GGA-PBEsol gives triclinic SbTiNbO6 [P-1] (+1% equibiaxial strain in (001)) a harmonic average of the effective mass of holes over crystal directions of 0.911 m_0, an energy relative to the unstrained structure of 1.352 meV atom⁻¹ and a half-trace of the in-plane stress tensor (compression negative) of 2.057 GPa.